Calculated properties

With HSE06, we obtain for cubic Ca3GeO5 (P-43m, cubic) ((001) plane strained biaxially by -1.5%, remaining dimensions unchanged) a theoretical band gap of 4.15 eV. With MACE-MPA-0 (machine-learned potential), we obtain for Cs4Pb2Cl4IBr3 (Amm2) a formation enthalpy of -1.67 eV atom⁻¹. Calculations on tetragonal Ba3Bi2N7 (I4/mmm, tetragonal) with MACE-MPA-0 (machine-learned potential) yield a frequency of the lowest Γ-point optical mode (negative values denote imaginary frequencies) of -115.2 cm^-1. Calculations on tetragonal NiBiO4 (I41md, tetragonal) with OFR2 yield a magnetic moment of 0.17 Bohr magnetons per atom. Calculations on Ba2MnZn2As2O2 (I4/mmm) (spins alternating (001) planes) with HSE06 yield a theoretical band gap of 0.00 eV. With PET-OMat-S (machine-learned potential), we obtain for In2Ga2Al3As7 (R3m) a frequency of the lowest Γ-point optical mode (negative values denote imaginary frequencies) of 29.34 cm^-1. Calculations on tetragonal AgNa2VSe4 (I-42m, tetragonal) (at the lattice parameters of KNa2VSe4) with r²SCAN yield a conduction-band effective mass of 0.71 m_e. With SevenNet-l3i5 (machine-learned potential), we obtain for monoclinic Mn5B2 (C2/c, monoclinic) a bulk elastic modulus of 261 GPa. With r²SCAN, we obtain for rhombohedral Y4HfGe3O14 (R-3m, rhombohedral) a volume of 11.6 Å³/atom. With HSE06, we obtain for trigonal Ba3Mg2Cu2Bi4 (P-3m1, trigonal) a theoretical smallest direct gap of 0.535 eV. With PBEsol, we obtain for orthorhombic Al2B2NAs3 (Amm2, orthorhombic) a formation enthalpy of 0.03 eV atom⁻¹. With PET-OMat-S (machine-learned potential), we obtain for trigonal Ni5Ag3In4 (P3m1, trigonal) a volume of 15.9 Å³/atom. Calculations on PbAt2 (P63mc) with rev-vdW-DF2 yield a theoretical smallest direct gap of 1.457 eV. With PET-OMAD-S (machine-learned potential), we obtain for rhombohedral CdGaSbTe (R3m, rhombohedral) a VRH shear modulus G of 20.84 GPa, an E_VRH of 53.53 GPa, an elastic stiffness coefficient c11 of 71.16 GPa, an elastic stiffness coefficient c12 of 24.26 GPa, an elastic stiffness coefficient c13 of 24.86 GPa and an elastic stiffness coefficient c33 of 82.84 GPa. With r²SCAN, we obtain for trigonal KNaMnCl6 (P312, trigonal) a formation enthalpy of -1.61 eV atom⁻¹. With LDA+SOC, we obtain for orthorhombic Ir3Rh3Pt2Al8 (Fmm2, orthorhombic) (Fmm2-type order, 43% pairs of dissimilar atoms) a DOS near EF (about ±0.4 eV) of 0.282 states/eV per atom. Calculations on Ag6Si2O7 (P2/c) (-1.5% uniaxial strain along [010]) with r²SCAN yield a distance from silver to the furthest atom in its first coordination sphere of 2.482 Å and a ⟨ε⊥⟩ of 0.528 %. Calculations on tetragonal La2Ni3MnPb4 (P-4m2, tetragonal) with AM05 (remark: not the ground state; doubtful) yield a spin polarisation in the vicinity of the Fermi level of -6.31 %. Calculations on orthorhombic NbV3Mo2Si2 (Pmm2, orthorhombic) (under uniaxial strain of +1.5% in the [010] direction) with HSE06 yield a volume of 14.0 Å³/atom. Calculations on hexagonal CePt2Al3 (P6/mmm, hexagonal) with r²SCAN yield a volume of 17.8 Å³/atom. Calculations on orthorhombic CaNi2O3 (Immm, orthorhombic) with PBEsol yield a DOS near EF (about ±0.4 eV) of 0.455 states/eV per atom, a spin polarisation in the vicinity of the Fermi level of -4.10 % and a maximum site-projected spin moment of 1.407 Bohr magnetons. With PBEsol, we obtain for orthorhombic In2Al2PAs3 (Cmmm, orthorhombic) a reflectivity R(λ = 589 nm) of 53.85 %, a n(589 nm) of 5.300, a n(193 nm) of 1.004 and an imaginary refractive index (193 nm) of 2.492. In the lab, SiC (3C, F-43m) shows a smallest direct gap of 6.0 eV (298 K). Calculations on 6H-silicon carbide (P63mc, hexagonal) with r²SCAN yield a theoretical smallest direct gap of 3.555 eV. Calculations on tetragonal Ca3BiClBr2 (P4/mmm, tetragonal) with DD-r2SCANH yield a theoretical smallest direct gap of 3.092 eV. Calculations on tetragonal MnFe3Te4 (P-42m, tetragonal) with AM05 (remark: doubtful: it includes the strain energy of another functional's geometry) yield a formation enthalpy of 0.10 eV atom⁻¹. Calculations on rhombohedral La2NiVO6 (R-3, rhombohedral) with r2SCAN+rVV10 (remark: not the ground state) yield a magnetic moment of 0.30 Bohr magnetons per atom. With PET-MAD-S 1.6 (machine-learned potential), we obtain for NiAs-type BaO (P63/mmc) (-2% biaxial strain in the (10-10) plane) an energy relative to the unstrained structure of 6.108 meV/atom and an average in-plane stress (σxx + σyy)/2 (tensile > 0) of -2.449 GPa. With PBEsol, we obtain for orthorhombic Hf2ZrCo (Cmc21, orthorhombic) (under uniaxial strain of -0.8% in the [100] direction) a DOS near EF (about ±0.2 eV) of 1.133 states/eV per atom, an energy relative to the unstrained structure of 0.428 meV/atom and a uniaxial stress (+ tensile, − compressive) of -1.030 GPa. With PBEsol, we obtain for trigonal PbSi3 (P3m1, trigonal) a volume of 24.2 Å³/atom. With WC, we obtain for Ga6SbN2As5 (Cm) a theoretical band gap of 0.00 eV. With LC-ωPBE, we obtain for CsTaAs2O8 (C2/m) (-1% biaxial strain in the (010) plane) a theoretical band gap of 10.75 eV. With PET-OMat-S (machine-learned potential), we obtain for rhombohedral magnesium gallate (R3m, rhombohedral) a volume of 10.7 Å³/atom.